First-principles data

## CsI [#194]
HSE06+BSE results
E_B of the lowest-lying direct exciton: 1.064 eV
excitation energy of the lowest-lying bright excitonic state: 3.527 eV
refractive index at 589 nm including excitonic effects: 1.791
observed: CsI (Pm-3m): refractive index 1.75 (infrared window material)

## Rb₂HfBr₆ [#87]
HSE06+BSE results
E_B of the lowest-lying direct exciton: 1.276 eV
excitation energy of the lowest-lying bright excitonic state: 3.501 eV
refractive index at 589 nm including excitonic effects: 2.087